Q: What does transition-state theory on HSE06-D3(BJ)//r²SCAN+rVV10 give for the reaction N-H* + Mo(NtBu)2(NMe2)2 → N-Mo(NtBu)2(NMe2)* + HNMe2 (Mo(NtBu)2(NMe2)2 = bis(tert-butylimido)bis(dimethylamido)molybdenum) at a full inhibitor layer of acetylacetone (enol) (bound by Hacac + NH2* → C5H7O2* + NH3; 3.4 per nm²), less one molecule per cell, on amorphous Si₃N₄ surface with 4.3 NH₂ nm⁻² and 4.3 NH nm⁻² (lateral cell area 1.16 nm², under 10 Pa of gas) (remark: not checked against measurements; crowded by its periodic images; from a constrained structure, not a true saddle; its edge-sharing tetrahedra may be unusually reactive; one patch of a glass that a learned potential made; the slab has a lower form; with estimated vibrations)?
A: The log10(r_net / s⁻¹) per site at 150 °C, competing reactions neglected is -36.4, the log10(r_net / s⁻¹) per site at 250 °C, competing reactions neglected is -30.5 and the log10(r_net / s⁻¹) per site at 350 °C, competing reactions neglected is -26.4.

Q: What does transition-state theory on ωB97M-V//r²SCAN+rVV10 give for the reaction O-H* + Si(OH)(OtBu)3 → O-Si(OH)(OtBu)2* + tBuOH (Si(OH)(OtBu)3 = tris(tert-butoxy)(hydroxy)silane) on amorphous SiO₂ film surface with an areal OH density of 4.1/nm² (lateral cell area 1.45 nm², under 10 Pa of gas) (remark: r2SCAN+rVV10 missed its lab check on sticking probabilities; one patch of a glass that a learned potential made; the slab has a lower form; with estimated vibrations)?
A: The log10(r_net / s⁻¹) per site at 150 °C, competing reactions neglected is -5.5, the log10(r_net / s⁻¹) per site at 250 °C, competing reactions neglected is -3.7, the log10(r_net / s⁻¹) per site at 350 °C, competing reactions neglected is -3.8 and the log10(r_net / s⁻¹) per site at 450 °C, competing reactions neglected is -3.9.

Task: estimate the transition-state theory on r²SCAN+rVV10 result for the reaction HfI4 → HfI3* + I* on amorphous Al₂O₃ film surface with an areal OH density of 7.2/nm² (lateral cell area 1.11 nm², under 10 Pa of gas) (remark: this method missed its lab check on sticking probabilities; includes a surface proton's move; one patch of a glass that a learned potential made; other bonds change too; the product can fall back, so it assumes a further step that takes 1 s; the slab has a lower form).
Answer: log10(r_net / s⁻¹) per site at 150 °C, competing reactions neglected -2.7, log10(r_net / s⁻¹) per site at 250 °C, competing reactions neglected -2.2, log10(r_net / s⁻¹) per site at 350 °C, competing reactions neglected -1.9 and log10(r_net / s⁻¹) per site at 450 °C, competing reactions neglected -1.7

Q: What does transition-state theory on optB88-vdW//r²SCAN+rVV10 give for the reaction Hf(OtBu)4 → Hf(OtBu)3* + OtBu* (Hf(OtBu)4 = tetrakis(tert-butoxo)hafnium) at a full inhibitor layer of pyridine (bound by pyridine → pyridine*; 2.5 per nm²) on pristine Ru(0001) (lateral cell area 1.57 nm², under 10 Pa of gas) (remark: not checked against measurements; the inhibitors move aside, over an unknown barrier; the product can fall back, so it assumes a further step that takes 1 s; with estimated vibrations)?
A: The log10(r_net / s⁻¹) per site at 150 °C, competing reactions neglected is -19.7, the log10(r_net / s⁻¹) per site at 250 °C, competing reactions neglected is -19.3 and the log10(r_net / s⁻¹) per site at 350 °C, competing reactions neglected is -19.0.

Q: What does transition-state theory on optB88-vdW//r²SCAN+rVV10 give for the reaction MoOF4 → MoF4* + O* at a full inhibitor layer of butanethiol (bound by BuSH → C4H9* + S* + ½ H2; 2.7 per nm²), less one molecule per cell, on pristine W(110) (lateral cell area 1.48 nm², under 10 Pa of gas) (remark: not checked against measurements; the product can fall back, so it assumes a further step that takes 1 s; with estimated vibrations)?
A: The log10(r_net / s⁻¹) per site at 250 °C, competing reactions neglected is 1.9, the log10(r_net / s⁻¹) per site at 400 °C, competing reactions neglected is 1.7 and the log10(r_net / s⁻¹) per site at 550 °C, competing reactions neglected is 1.5.

Q: What does transition-state theory on HSE06-D3(BJ)//r²SCAN+rVV10 give for the reaction MoCl5 → MoCl4* + Cl* at a full inhibitor layer of butylphosphonic acid (bound by BuPO3H2 + OH* → PC4H10O3* + H2O; 3.3 per nm²) on amorphous HfO₂ film surface with an areal OH density of 6.7/nm² (lateral cell area 1.19 nm², under 10 Pa of gas) (remark: not checked against measurements; an unconfirmed saddle; one patch of a glass that a learned potential made; the product can fall back, so it assumes a further step that takes 1 s; with estimated vibrations)?
A: The log10(r_net / s⁻¹) per site at 250 °C, competing reactions neglected is -9.8, the log10(r_net / s⁻¹) per site at 400 °C, competing reactions neglected is -10.7 and the log10(r_net / s⁻¹) per site at 550 °C, competing reactions neglected is -11.3.